First-principles data

A pair made of a substitutional N impurity at the O site and a substitutional Zr impurity at the Al site (NO–ZrAl) in alpha-Al₂O₃ (charge -1, spin 1/2, about C1 symmetry, nucleus: Al with 6 O at 1.80 to 2.02 Å, 3.21 Å from the atom with the most spin) was studied in HSE06 (remark: the isotropic part lacks core polarization), where its isotropic ²⁷Al hyperfine coupling a equals 8.99 MHz and its axial ²⁷Al hyperfine coupling b (A∥ = a + 2b) equals -0.70 MHz. A pair made of a substitutional B impurity at the Al site and a substitutional Ca impurity at the Al site (BAl–CaAl) in AlN (charge +1, spin 1, about C1 symmetry, nucleus: Al with 4 N at 1.86 to 1.91 Å, 4.52 Å from the atom with the most spin) was studied in DD-PBE0 on HSE06 geometries (remark: the isotropic part lacks core polarization), where its isotropic ²⁷Al hyperfine coupling a equals -13.9 MHz and its axial ²⁷Al hyperfine coupling b (A∥ = a + 2b) equals 0.50 MHz.